Calculated properties

1. cubic Cu in #225, (100) cleavage through a layer of substitutional Li on Cu sites, 3.92 Li atoms/nm² (1 per 4 primitive surface cells), charge-neutral supercell, cleaved between atomic layers 1.79 Å apart: r²SCAN+rVV10 on r²SCAN geometries (remark: not checked against measurements) change in rigid work of separation per Li atom relative to the pure crystal -0.55 eV, σ_max of the rigid traction–separation curve (estimated at the r²SCAN peak position) 22.3 GPa, relative shift of the maximum traction from the pure-crystal value, estimated at the opening of maximum traction in r2SCAN -11.8 %